DFT results

With HSE06 on r2SCAN geometries, we obtain for Cd_Ga at a perfect a-type screw dislocation in the basal plane in GaN (gallium nitride) (P6_3mc) (Burgers vector 1/3⟨11-20⟩, line along ⟨11-20⟩, core structure: shuffle set, in the middle of a six-membered ring, one defect per 12.7 Å of line) (remark: the same calculation in r2SCAN missed its lab check in Si) a defect–dislocation binding energy at EF = EV + 0.16 eV, positive for attraction of 1.60 eV and a defect–dislocation binding energy at EF = EV + 2.98 eV, positive for attraction of 1.12 eV.
Calculations on a Ga atom (with a share of the trapped electrons; neighbours O at 1.91, 1.93 and 1.94 Å; nearest metal Ga at 2.52 Å; 1.52 Å from the defect) at an O vacancy (charge 0; the missing O was bonded to 2 Ga and 1 Zn; nearest metals Ga at 1.5 Å, Ga at 1.6 Å, Zn at 2.7 Å, Ga at 3.0 Å and Ga at 3.5 Å) in amorphous InGaZnO_x (In/Ga/Zn molar ratio 1/4/1) with LAK ΔSCF on r2SCAN geometries (remark: not checked against measurements; a learned potential made the glass) yield a Ga 2p BE shift vs. mean Ga BE of the defect-free film of -0.05 eV.